Computed values

compound  symmetry  method  result
BaSrAlTaO6  F-43m  r2SCAN  Eb (hydrogenic donor) 55.6 meV; hydrogenic donor radius 5.18 Å; effective static dielectric constant seen by a point charge 24.1
Si53As  F-43m  HSE06  formation energy from the elements 0.01 eV/atom